DFT results

Compound  System  Method  Remark  Result
pristine (110) facet of Cu  ordered monolayer of the thiol C6H6S (R-SH → RS* + ½ H2, R = phenyl)  r²SCAN+rVV10 on rev-vdW-DF2 geometries  this kind of calculation missed its lab check; without the metal adatoms that real thiolates bind; at one density or more, a ring has leant over, and binds through its carbons  most stable coverage by energy per molecule (among 3.19, 3.72 and 4.46) 3.19 molecules/nm²
bare rutile SnO2(110)  ordered monolayer of the carboxylic acid C7H5F9O2 (R-COOH → RCOO* + H*, R = 1H,1H,2H,2H-perfluorohexyl, H* on a surface anion)  BEEF-vdW on rev-vdW-DF2 geometries  this kind of calculation missed its lab check; sensitive to the slab's thickness  most stable coverage by energy per molecule (among 1.86, 2.33 and 3.11) 1.86 molecules/nm²